Computed values

amorphous In-Ga oxide (In:Ga = 1:1), O atom (of a hydroxyl; neighbours Ga at 1.92 Å (which has 4 O), In at 2.15 Å (4 O); H at 0.987 Å; 0.99 Å from the defect) at an O vacancy holding two H (charge +2; as one H on metal and a hydroxyl; the missing O was bonded to 3 In and 1 Ga; nearest metals In at 2.0 Å, In at 2.2 Å, Ga at 2.4 Å, In at 2.8 Å and In at 3.8 Å) by HSE06 ΔSCF on r2SCAN geometries (remark: a learned potential made the glass; without the cell's charged background, about 0.2 eV higher per unit of positive charge) => core-level O 1s binding-energy shift (relative to its element's mean in the defect-free film) 1.68 eV
amorphous GaZnO_x (Ga/Zn = 1/1), Zn atom (bonded to 4 O at 1.88 to 2.21 Å), defect-free, melt-quenched sample 3 by LAK on r2SCAN geometries (remark: such values missed their lab check; a learned potential made the glass) => quadrupole coupling C_Q of ⁶⁷Zn -38.2 MHz
intermediate of the gas-phase ligand exchange Sc(Me-amd)Cp2 + SiH3N(CH3)2 → Sc(N(CH3)2)Cp2 + SiH3N(C(CH3)(NCH3))(CH3), singlet, with both the old and the new bonds; Me-amd: N,N'-dimethylacetamidinate by ωB97M-V//ωB97X-D3(BJ) (remark: not checked against measurements) => enthalpy at 298 K relative to the separated reactants 20.0 kJ/mol
zinc-blende GaAs (No. 216), v_{As}-N_{As}, total magnetic moment 0 μB for q = +3 and 1 μB for q = +2 by DD-r2SCAN (remark: one charge is never the lowest (negative U); such values missed their lab check) => vertical emission energy if radiative (electron capture at charge +3) 0.79 eV, vertical photoionization energy (hole release from charge +3) 0.56 eV
fully NH-covered TiN(111), with NH on the N sites that continue the bulk lattice, O atom (in CO2; bonded to C; accepting 2 H bonds from N) of reacted CO2 (turned into CHNO2 (with NH from the slab, on Ti)), 1.08 nm⁻² coverage by r2SCAN ΔSCF on r2SCAN+rVV10 geometries (remark: not checked against measurements; an idealized termination; other products may be lower) => core-level O 1s binding-energy shift (relative to O bonded to C in gaseous CO2, after adding the adsorbate-free surface's work function) -8.06 eV, initial-state part of the O 1s shift (relative to O bonded to C in gaseous CO2, after adding the adsorbate-free surface's work function) -4.76 eV, final-state (screening) part of the O 1s shift (relative to O bonded to C in gaseous CO2, after adding the adsorbate-free surface's work function) -3.30 eV
hydroxylated m-ZrO2(001) surface at a bridging OH coverage of 7.5 nm⁻², band of the bend of OH bonded to two Zr (the 2nd highest in wavenumber of 4 such; 3 modes per cell) at the reacting site after the step O-H* + HfCl4 → O-HfCl3* + HCl, 1.1 nm² per periodic cell by PBEsol (remark: not checked against measurements; the product may have lower forms) => infrared intensity (per cell, field normal to the surface) 4.8 km/mol
Si0.5Ge0.5(100)-(2×1), with one Cl on each dimer atom, etch step (*Ge)(*Si)(*SiCl)GeCl + H(g) → (*Ge)(*SiCl)GeHCl + *Si• (H• breaking the Ge-Si back bond, from the Ge side), at a site with one Ge that starts bonded to Cl at 2.16, Si at 2.41, Si at 2.47 and Ge at 2.44 Å, whose 2.41 Å bond breaks, 1.22 nm² cell by r2SCAN+rVV10 (remark: not checked against measurements; one random arrangement of the alloy; other bonds change too) => reaction energy (from the separated reactants to the product) -0.91 eV
pristine bixbyite In2O3(111), etch step *InCl2 + HCl(g) → *InCl2-Cl + H (on 1 O) (HCl splitting its H-Cl bond; once the site has reacted with 2 HCl), A_cell = 1.78 nm² by rev-vdW-DF2//r2SCAN+rVV10 (remark: not checked against measurements; other bonds change too; the product isn't quite the equation's; the reference surface relaxed to a lower form) => reverse barrier 0.66 eV
a-HfO2 on monolayer WS2, W atom (bonded to 5 S at 2.37 to 2.40 Å; 2.3 Å from the defect's centre; 3.0 Å into the monolayer WS2 from the other interface) at an S vacancy (charge 0; 1.5 Å into the monolayer WS2 from the interface) in a stack by HSE06 ΔSCF on HSE06+D3(BJ) geometries (remark: atoms' shifts narrowly missed their lab check; one small model of the interface) => core-level W 4f binding-energy shift (relative to the same atom without the defect) -0.06 eV
short-circuited Ru/wz-Al0.67Sc0.33N/Ru heterostructure with all layers (0001)-oriented, 8 cation planes thick, ordered alloy with zigzag chains of the rarer cation, hcp Ru strained to fit the film, abrupt single-domain model, polarized from bottom to top, with one N moved from the film's outermost layer into the electrode at the bottom interface, one per 83 Å², neutral cell, planes counted from the interface that the polarization points away from by r2SCAN+rVV10 (remark: not checked against measurements) => defect-induced band shift relative to the Fermi level in cation plane 7 0.00 eV, defect-induced band shift relative to the Fermi level in cation plane 8 0.00 eV
hydrogen interstitial defect in amorphous In-Si-Zn oxide of metal composition In:Si:Zn = 3:1:2, Δμ = 0 relative to ½H2, E_F = CBM, sample 5 with 145 atoms by r2SCAN (remark: a learned potential made the glass; the activation energy is too high, to judge by measurements on In-Ga-Zn oxides) => lowest formation energy plus long-range migration barrier (charge +1) -0.05 eV
P_S in free-standing monolayer 2H-MoS2 under 2% biaxial tensile strain by r2SCAN+rVV10 (remark: such values missed their lab check) => transition level above valence band (+1/0) -0.29 eV, transition level below conduction band (+1/0) 1.58 eV, transition level relative to the vacuum level (+1/0) -6.30 eV, transition level above valence band (0/-1) 0.51 eV, transition level below conduction band (0/-1) 0.79 eV, transition level relative to the vacuum level (0/-1) -5.51 eV
RhCl(CO) + HBr → RhHBrCl(CO) (gas phase, oxidative addition) by CCSD(T)//ωB97X-D3(BJ) (remark: the same calculation in ωB97M-V missed its lab check on transition metals' reaction enthalpies) => reaction enthalpy at 298 K -126.6 kJ/mol
Hf0.25Zr0.75O2 + 12.5 at.% Y (cation basis), orthorhombic Pbca, antipolar, with 3.12% of O sites empty to balance the dopant charge, fully relaxed, single Zr21Hf7Y4O62 SQS by LDA (remark: not checked against measurements; a more distorted form of the stress-free polar phase is lower) => energy relative to the polar Pca21 phase -20.4 meV per formula unit
amorphous In-Ga-Zn-O (In:Ga:Zn = 3:2:1), O atom (bonded to 2 In and 1 Ga at 1.82 to 2.19 Å), defect-free, melt-quenched sample 7 by r2SCAN with semicore states (remark: such values missed their lab check; a learned potential made the glass) => quadrupole coupling C_Q of ¹⁷O 3.68 MHz
α-quartz SiO2 (P3221), Zr on Si's site next to interstitial Cu, charge +1, atom: Zr with 4 O at 1.91 to 2.00 Å, part of the defect by HSE06 ΔSCF on r2SCAN geometries (remark: such values missed their lab check, which had only other elements) => core-level Zr 3d binding-energy shift (relative to Zr on Si's site at charge 0) 1.14 eV
Al(CH3CH(CH2)CH3)I2 adsorbed on Al/Cu-terminated η2-CuAl(001) (axes b < c < a) by detailed balance with unit sticking on optB88-vdW//rev-vdW-DF2 (remark: the same calculation in rev-vdW-DF2 missed its lab check on binding energies) => log10 of the desorption rate constant in s⁻¹ (200 °C) -8.8, log10 of the desorption rate constant in s⁻¹ (300 °C) -4.2, log10 of the desorption rate constant in s⁻¹ (400 °C) -0.9
interstitial F in a TiN(111)/m-HfO2(001)/TiN(111) stack, distance to the outermost electrode plane 1.3 Å, interface 1, sheet density 6.3×10¹³ cm⁻² by LAK (remark: one site in one model; not checked against measurements) => formation energy at the electrode's Fermi level (against F2 molecules) -4.50 eV
Co (No. 194), stretched along [10-11], otherwise unconstrained by PBEsol => transverse strain (perpendicular to the load and to [-12-10], at 8.8% tensile strain) -10.4 %, transverse strain (perpendicular to the load and to [-12-10], at 10% tensile strain) -12.1 %
A-La2O3, Fe_{La} defect, charge 0, spin 5/2, about C3v symmetry, nucleus: O with 1 Fe at 1.90 Å and 3 La at 2.51 to 2.59 Å, 1.9 Å from the atom with the most spin, mean of 3 alike by r2SCAN on HSE06 geometries => quadrupole coupling eQVzz/h of ¹⁷O -1.66 MHz, net spin on the atom (in its Voronoi cell) 0.213 electrons
Ge(110) bearing one H per top Ge atom, following adsorption of 4.4 HCl per nm², removal of one surface atom as GeCl2(g), 1.36 nm² slab cell by RPBE//r2SCAN+rVV10 (remark: not checked against measurements; a rebuilt layer, which a real surface needn't reach; an upper bound) => removal energy (at the easiest site found, with any ligands taken from the surface) -0.05 eV
near-interface V_As in a pseudomorphic Al0.25Ga0.75As/GaAs(001) heterostructure, 2.1 Å from interface 1 on the Al0.25Ga0.75As side, at a site with 1 Al and 3 Ga nearest neighbours by r2SCAN (remark: one site in one model; not converged with the cell's size; the same calculation in HSE06 missed its lab check) => transition level above valence band of GaAs (+1/-1) 0.41 eV, transition level above valence band of GaAs (-1/-3) 0.84 eV
H-Si(100)(2×1) with one Si-H bond on each dimer atom, recoil ejection of H from the surface, kick 50° from the outward normal at a random open azimuth to the outermost H, which has 1 H-Si bond to the surface, 1.18 nm² cell at 0 K, single trajectory after a 4.711 eV recoil by r2SCAN molecular dynamics => force pulling the H back (at 3.23 fs) 2.39 eV/Å, force pulling the H back (at 8.68 fs) 0.42 eV/Å, force pulling the H back (at 17.24 fs) 0.10 eV/Å, force pulling the H back (at 28.52 fs) 0.04 eV/Å, force pulling the H back (at 41.24 fs) 0.02 eV/Å, force pulling the H back (at 55.23 fs) 0.01 eV/Å
HfZrO4 (No. 7), H_{i}-Al_{Zr}, total magnetic moment 1 μB for q = +1 and 0 μB for q = 0 by r2SCAN (remark: the same atoms are lower as another defect; one charge would lose its carrier to a band; such energies were too low in their lab check) => vertical emission energy if radiative (electron capture at charge +1) 3.19 eV